DFT results

Compound & Space group & Functional & Result \\
\hline
ZrNbCr4 & F-43m & r2SCAN & real part of the dielectric constant at a wavelength of 633 nm 3.4; imaginary permittivity ε″ at 633 nm 49 \\
Ta2NiB2 & Immm, orthorhombic & r2SCAN & elastic stiffness constant C11 513 GPa; elastic stiffness constant C12 165 GPa; elastic stiffness constant C13 194 GPa; elastic stiffness constant C22 532 GPa; elastic stiffness constant C23 148 GPa; elastic stiffness constant C33 542 GPa \\